{"formula": "ZrO2 (amorphous)", "case": "reaction Zr-O + H2S → Zr-SH + H-O of one molecule with one Zr-O bond, lowest found in a search over such bonds", "xc": "rev-vdW-DF2 on r²SCAN+rVV10 geometries", "remark": "barely checked against measurements; a learned potential made the glass; probably about 0.2 eV too low, to judge by coupled cluster on molecules; the search is unsure in glasses with a metal; the molecule may have easier ways to react; the attacked bond doesn't fully break", "energy of the transition state with respect to the separated reactants (free molecule and glass) [eV]": 1.06}
{"formula": "amorphous Ga-Zn oxide (Ga:Zn = 1:5)", "case": "O atom (neighbours Ga at 1.85 Å (which has 4 O), Zn at 1.93 Å (4 O), Zn at 1.96 Å (4 O); 3.1 Å from the defect) at an O vacancy (charge 0; the missing O was bonded to 4 Zn; nearest metals Zn at 1.6 Å, Zn at 1.7 Å, Zn at 1.9 Å, Zn at 2.4 Å and Zn at 3.1 Å)", "xc": "r2SCAN meta-GGA", "remark": "not checked against measurements; a learned potential made the glass; with the core hole its sign may differ", "initial-state O 1s binding energy relative to the average for oxygen in the defect-free film [eV]": -0.10, "O 1s binding energy shift in the initial-state approximation, relative to the same atom without the defect [eV]": -0.57}
{"formula": "gas-phase conversion of SiF2(NH2)2 to SiF(NH2)3 via protonolysis by NH3 with release of HF", "xc": "PBE0-D3(BJ)//ωB97X-D3(BJ)", "Δ_rH(298 K) [kJ mol⁻¹]": 86.4}
{"formula": "Zn_Ir at the Σ5 (310)[001] STGB of CsCl-type IrAl", "case": "one solute atom per 0.85 nm²", "xc": "DFT (PBEsol)", "remark": "not checked against measurements", "E_seg at the most stable segregation site, relative to a substitutional site in bulk IrAl (negative if bound) [eV]": -1.07}
{"formula": "single Pd adatom at a close-packed step on the Al(100) surface", "xc": "DFT (PBEsol)", "step attachment energy at the ascending step edge, relative to the terrace (negative if bound to the step) [eV]": -0.254}
{"formula": "beta-gallium sesquioxide", "case": "S_O–Vac_Ga pair, on the Ga site with 4 O neighbours at a mean 1.84 Å and the O site with 3 Ga neighbours at a mean 1.87 Å, net spin 0 μB at charge +1 and 1 μB at charge 0", "xc": "r2SCAN meta-GGA", "remark": "one charge is never the lowest (negative U); the same atoms are lower as another defect; it has rearranged away from the named sites", "mass-weighted structural difference ΔQ = (Σ m_i ΔR_i²)^½ between charge states +1 and 0 [amu^½ Å]": 3.90, "largest single-atom relaxation between charge states +1 and 0 [Å]": 0.51}
{"formula": "zero-bias junction of FE Hf0.5Zr0.5O2(001) (Pca2_1) with Ti-terminated TiN(111) on both sides", "case": "8 cation planes thick, ordered alloy, rock-salt TiN strained to fit the film, abrupt single-domain model, polarization counted from cubic fluorite, with W in place of the metal of the electrode's first plane at its top interface, polarized away from the top interface", "xc": "LDA on r²SCAN+rVV10 geometries", "remark": "not checked against measurements; the film became distorted at an interface; the reference film became distorted at an interface", "shift of the electron Schottky barrier at the upper interface relative to the unmodified interface [eV]": 0.30}
{"formula": "pristine (0001) facet of alpha-Al2O3", "case": "band of the Si-O stretch of O bonded to three Al and Si (mixed with the symmetric Al-O stretch of O bonded to three Al and Si; one mode per cell) at the reacting site after the step SiMe2(NMe2)2 → SiMe2(NMe2)* + NMe2*, 1.4 nm² cell", "xc": "DFT (PBEsol)", "remark": "other bonds also changed, which the equation doesn't show; the product may have lower forms", "⟨d⟩ of the stretching bonds [Å]": 1.720}
{"formula": "the aqueous conversion of [Ru(H2PO4)(OH)3(H2O)2] (octahedral, triplet, ligand bound by 1 phosphoryl O, protonated at phosphoryl O ×2) to [Ru(H2PO4)(OH)3(H2O)] (trigonal bipyramidal, singlet, ligand bound by 1 phosphoryl O, protonated at phosphoryl O ×2)", "case": "balanced by liquid water; ligand, in any protonation state: phosphate", "xc": "PBE0-D3(BJ)/SMD//B3LYP-D4 with no outer waters", "remark": "not checked against measurements", "standard Gibbs energy change (ΔG°, 25 °C) [kJ mol⁻¹]": 3.5}
{"formula": "organosilicate glass (SiCOH) with 25% of the bridging O atoms replaced by CH2 (Si32C16O48H32 supercell)", "case": "reaction Si-O + CH3OH → Si-OCH3 + H-O of one molecule with one Si-O bond, at one 1.64 Å bond picked for a low transition state, with the attacked Si bonded to 3 O and 1 C, and the leaving O to 2 Si at an angle of 131° to the bond", "xc": "r²SCAN+rVV10", "remark": "the glass is a bond-switching model", "zero-point vibrational energy correction for the pre-reactive complex with respect to the separated molecule and glass [eV]": 0.05, "ZPE-corrected minus uncorrected reaction energy (both measured from the free gas and the empty glass) [eV]": 0.09}
{"formula": "bare rutile GeO2(110)", "case": "ordered monolayer of the thiol C10H5F17S (R-SH → RS* + H*, R = 1H,1H,2H,2H-perfluorodecyl, H* on a surface anion), 2.24 molecules per nm², 2 per cell", "xc": "BEEF-vdW on rev-vdW-DF2 geometries", "remark": "this kind of calculation missed its lab check; sensitive to the slab's thickness; such changes were mostly too negative", "coating-induced vacuum level shift without band bending [eV]": -0.75}
{"formula": "chd* → cyclo[CH2CHCHCHCHCH]* + H* on Rh(111) with 3.0 CH2CHCH2 nm⁻² preadsorbed", "case": "1.01 nm² cell, chd: 1,3-cyclohexadiene", "xc": "r²SCAN+rVV10//rev-vdW-DF2", "remark": "the same calculation in rev-vdW-DF2 missed its lab check on clean surfaces' barriers; the layer rearranges into a higher form than its reference, and a lower one may exist; the barrier may be too high, as the path starts above the reactants' lowest state; the slab's lower magnetic state isn't used", "activation energy from the adsorbed reactant [eV]": 0.37}